First-principles data

clean Si(001)-(2×1) surface, band of the As-H stretch of AsH2 bonded to Ge (the higher in wavenumber of 2 such; one mode per cell) at the reacting site after the step AsH3(g) → AsH2* + H* (at neighbouring atoms of two dimers in one row (bare Ge and bare Ge)), 2.4 nm² cell | r²SCAN+rVV10 (remark: not checked against measurements; this method's intensities are noisy on Si and Ge, and weak ones by twofold or more; the product may have lower forms) | infrared intensity (per cell, field normal to the surface) 4.5 km/mol
vacuum-separated ZrO2 (100) slab containing 2 cation layers and constructed from the monoclinic structure (space group P21/c), bare | HSE06 on r²SCAN+rVV10 geometries (remark: not checked against measurements; the k-mesh can miss a band edge) | ionisation energy (mean of both faces) 8.36 eV | electron affinity (mean of both faces) 3.40 eV | calculated band gap (counting any surface states) 5.0 eV
bare RuAl(110), surface Ru atom (bonded to H, 6 Al and 4 Ru; level with the adsorbate-free surface's top heavy atom) beside reacted SiH2I2 (split into SiH (on Ru), H (on Ru), I (on Ru) and I (on Al and Ru)), coverage 1.00 per nm² | r²SCAN+rVV10 (remark: other products may be lower) | bond length Ru-H 1.85 Å | shortest bond length Ru-Al 2.55 Å | longest bond length Ru-Al 2.61 Å | shortest bond length Ru-Ru 2.93 Å | longest bond length Ru-Ru 3.01 Å
indium gallium oxide (amorphous, 1 In per 1 Ga), O atom (neighbours Ga at 1.86 Å (which has 4 O), In at 2.11 Å (5 O), In at 2.17 Å (5 O)), defect-free, quenched sample 2, 1 eV broadening, energy scale calibrated to ZnO's measured peak | r²SCAN with a full core hole (remark: not checked against measurements; a learned potential made the glass) | peak cross-section of the O K-edge absorption (1st of 3 peaks) 1.07 Mb | peak cross-section of the O K-edge absorption (2nd of 3 peaks) 0.87 Mb | peak cross-section of the O K-edge absorption (3rd of 3 peaks) 0.37 Mb
nucleophilic cleavage by F⁻ of the Si–N bond in the Si(NH2)3-NH2 cluster model of Si3N4 in aqueous media, 3 further explicit waters, etchant at 1 mol/L, associative path | ωB97M-V/C-PCM//B3LYP-D4 (remark: this method missed its lab check; ωB97M-V's Si-N barriers are far below those from measured etch rates) | Gibbs energy barrier at 25 °C (largest rise from the reactants or any minimum reached first) 76.2 kJ/mol | log10 of the Eyring rate per bond in s⁻¹ (25 °C, 1 mol/L of etchant) -0.6
indium gallium oxide (amorphous, 2 In per 1 Ga), O atom (neighbours Ga at 1.88 Å (which has 4 O), Ga at 1.90 Å (4 O), In at 2.13 Å (5 O); 2.63 Å from the defect) at interstitial H (charge -1; as H on metal; nearest metals In at 1.9 Å, Ga at 2.4 Å, In at 2.6 Å, Ga at 2.9 Å and In at 3.0 Å) | DFT-r2SCAN (remark: such values missed their lab check; a learned potential made the glass; usually not the lowest form at this charge) | quadrupole coupling C_Q of ¹⁷O -4.25 MHz | field-gradient asymmetry η 0.44
gaseous Cu(hfac)(PMe3), hfac: hexafluoroacetylacetonato | PBE0-D3(BJ) | Cu-O distance (centre to ligand) 1.982 Å | Cu-P distance (centre to ligand) 2.133 Å | intrinsic atomic orbital charge on the central Cu 0.61 e | Bader charge on the central Cu 0.54 e
O vacancy near the Si(001)/SiO2 boundary (model no. 2), 1.4 Å into the amorphous SiO2 from interface 1, total charge 0, reaction: Si-Si + H2O → Si-OH + H-Si | r²SCAN + harmonic transition-state theory (remark: one path at one site in one model; the reactants have a lower arrangement; only H's modes are counted, with one too many at the saddle; no tunnelling; not checked against measurements) | kinetic isotope effect on the forward rate, hydrogen over deuterium (at 125 °C) 1.9 | kinetic isotope effect on the forward rate, hydrogen over deuterium (at 400 °C) 1.4
bare Mo(110) surface, reaction WF4* → WF3* + F* (further dissociation; following WF6 → WF5* + F* and then WF5* → WF4* + F*; the grafted W is bonded to four Mo of the surface), 1.12 nm² cell | r²SCAN+rVV10 | Bader charge of the reacting Mo atom at the transition state 0.30 e | Bader charge of the reacting W atom at the transition state 1.43 e | Bader charge of the reacting F atom at the transition state -0.73 e
slab of Ge(111) whose top-layer atoms are each capped with one H, etch step (*Ge)3GeH + HF(g) + HF(g) → (*Ge)3GeF + HF(g) + H2(g) (HF replacing H, with a second HF as the proton's relay), 1.25 nm² cell | transition-state theory on HSE06-D3(BJ)//r²SCAN+rVV10 (remark: r2SCAN+rVV10 missed its lab check on barriers) | log10 of the rate constant of crossing the barrier in s⁻¹ (from the adsorbed state, 25 °C) -10.3 | log10 of the rate constant of crossing the barrier in s⁻¹ (from the adsorbed state, 250 °C) -0.9 | log10 of the rate constant of crossing the barrier in s⁻¹ (from the adsorbed state, 600 °C) 4.0
gaseous Ga(NH3)⁻, in loosely held pieces, anion of: amminegallium | ωB97M-V//ωB97X-D3(BJ) | ground-state spin multiplicity 3
Sr dopant on the Hf site at the 180° (100) domain wall in orthorhombic Pca2_1 Hf0.5Zr0.5O2, with the tetragonal pattern reversed and the polar layers in register, cations ordered in planes that alternate along c, charge -2, defect at (0, 0, 0) of the non-polar parent's cell, one defect per 51 Å² of wall, wall moving with oxygen crossing the cation plane | HSE06 on r²SCAN+rVV10 geometries (remark: not checked against measurements) | barrier for the same area of wall without the defect 0.106 eV
aqueous conversion of [Ce(C2HO4)(H2O)7]²⁺ (capped square antiprismatic, doublet, ligand bound by 2 carboxyl O, protonated at carboxyl O) to [Ce(C2HO4)(H2O)6]²⁺ (dodecahedral, doublet, ligand bound by 2 carboxyl O, protonated at carboxyl O), balanced by liquid water; ligand, in any protonation state: oxalate | r²SCAN-D4/SMD//B3LYP-D4 with no outer waters (remark: not checked against measurements; Ce's f orbital was held fixed, which can move it by several kJ/mol) | standard Gibbs energy change at 25 °C -4.1 kJ/mol
SiN(CH3)2 adsorbed at the Si-terminated (011) face of MnP-structured RhSi, with axes b < a < c | rev-vdW-DF2 | net Bader charge on the adsorbate 0.10 e | work function change on adsorption (one adsorbate per 1.58 nm²) -0.55 eV | highest harmonic wavenumber of the adsorbate 3009 cm-1
gas-phase dissociative ionization e⁻ + AlH3(SMe2) → AlH2(SMe2)⁺ + H + 2 e⁻ | PBE0-D3(BJ)//ωB97X-D3(BJ) (remark: not checked against measurements) | thermochemical threshold energy at 0 K 9.04 eV
low-density non-crystalline InGaZnO4 (mass density 4.75 g/cm³), Zn atom (with a share of the trapped electrons; neighbours O at 1.87 and 1.93 Å; nearest metal In at 2.57 Å; 2.35 Å from the defect) at an O vacancy (charge 0; the missing O was bonded to 1 In, 1 Ga and 2 Zn; nearest metals Zn at 2.1 Å, Ga at 2.2 Å, In at 2.3 Å, Zn at 2.4 Å and Zn at 3.0 Å) | LAK ΔSCF on r²SCAN geometries (remark: not checked against measurements; a learned potential made the glass) | core-level Zn 2p binding-energy shift (relative to its element's mean in the defect-free film) 0.00 eV